DFT results

Q: What does r²SCAN give for an O vacancy near the interface of SiO2 on Si0.5Ge0.5(001) strained to Si (2.7 Å into the amorphous SiO2 from interface 1, at a site bonded to 2 Si) (remark: one site in one model; not converged with the cell's size; the same calculation in HSE06 missed its lab check)?
A: The spacing of the (q/q−1) and (q+1/q) charge transition levels, U_eff = ε(q/q−1) − ε(q+1/q), at q = +1 is -2.08 eV.